Calculated properties

monoclinic Ag2SiTe3 in Cc, No. 9 by HSE => theoretical maximum gap around the Fermi energy 0.960 eV, theoretical gap between the highest occupied and lowest unoccupied levels 0.960 eV
CaYO2Cl in C2/m, I substituting for Cl, 1 in 6 by HSE => theoretical maximum gap around the Fermi energy 5.517 eV, theoretical gap between the highest occupied and lowest unoccupied levels 5.517 eV